Simulation summary

Task: estimate the r²SCAN+rVV10 result for a shorted capacitor of polar (Pca21) Hf0.5Zr0.5O2 (111) between Ir(111) electrodes (6 cation planes thick, ordered alloy, fcc Ir strained to fit the film, abrupt single-domain model, polarization counted from cubic fluorite, with 1 O removed for each outermost cation at its top interface, polarized away from the top interface, planes counted from the interface that the polarization points away from) (remark: not checked against measurements).
Answer: mean cation Bader charge q<sub>Bader</sub> in cation plane 1 2.24 e, mean cation Bader charge q<sub>Bader</sub> in cation plane 2 2.67 e, mean cation Bader charge q<sub>Bader</sub> in cation plane 3 2.67 e, mean cation Bader charge q<sub>Bader</sub> in cation plane 4 2.67 e, mean cation Bader charge q<sub>Bader</sub> in cation plane 5 2.67 e and mean cation Bader charge q<sub>Bader</sub> in cation plane 6 2.54 e

Q: What does r²SCAN+rVV10 give for a shorted capacitor of polar (Pca21) Hf0.5Zr0.5O2 (111) between Rh(111) electrodes (6 cation planes thick, ordered alloy, fcc Rh strained to fit the film, abrupt single-domain model, polarization counted from cubic fluorite, with 1/2 O removed and 1/2 F added for each outermost cation at its top interface, polarized toward the top interface, planes counted from the interface that the polarization points away from) (remark: not checked against measurements)?
A: The mean cation Bader charge q<sub>Bader</sub> in cation plane 1 is 2.59 e, the mean cation Bader charge q<sub>Bader</sub> in cation plane 2 is 2.67 e, the mean cation Bader charge q<sub>Bader</sub> in cation plane 3 is 2.67 e, the mean cation Bader charge q<sub>Bader</sub> in cation plane 4 is 2.67 e, the mean cation Bader charge q<sub>Bader</sub> in cation plane 5 is 2.67 e and the mean cation Bader charge q<sub>Bader</sub> in cation plane 6 is 2.49 e.

Q: What does r²SCAN+rVV10 give for a short-circuited Ni(111)/wurtzite Al<sub>0.75</sub>Y<sub>0.25</sub>N(0001)/Ni(111) capacitor (8-cation-plane alloy film, zigzag-chain minority-cation order, Ni (fcc) strained to match, abrupt contacts, single-domain state, planes indexed from the contact P points away from) (remark: not checked against measurements)?
A: The mean cation Bader charge q<sub>Bader</sub> in cation plane 1 is 2.27 e, the mean cation Bader charge q<sub>Bader</sub> in cation plane 2 is 2.28 e, the mean cation Bader charge q<sub>Bader</sub> in cation plane 3 is 2.28 e, the mean cation Bader charge q<sub>Bader</sub> in cation plane 4 is 2.28 e, the mean cation Bader charge q<sub>Bader</sub> in cation plane 5 is 2.28 e and the mean cation Bader charge q<sub>Bader</sub> in cation plane 6 is 2.28 e.

Task: estimate the r²SCAN+rVV10 result for the short-circuited Pt/o-Hf<sub>0.5</sub>Zr<sub>0.5</sub>O<sub>2</sub>/Pt heterostructure (polar Pca2_1 phase, all layers (111)-oriented) (6 cation planes thick, ordered alloy, fcc Pt strained to fit the film, abrupt single-domain model, polarization counted from cubic fluorite, with Ta in place of all the outermost cations and 1/2 O added for each outermost cation at its top interface, polarized toward the top interface, planes counted from the interface that the polarization points away from) (remark: not checked against measurements; an electrode reconstructed).
Answer: mean cation Bader charge q<sub>Bader</sub> in cation plane 1 2.63 e, mean cation Bader charge q<sub>Bader</sub> in cation plane 2 2.67 e, mean cation Bader charge q<sub>Bader</sub> in cation plane 3 2.67 e, mean cation Bader charge q<sub>Bader</sub> in cation plane 4 2.67 e, mean cation Bader charge q<sub>Bader</sub> in cation plane 5 2.67 e and mean cation Bader charge q<sub>Bader</sub> in cation plane 6 2.86 e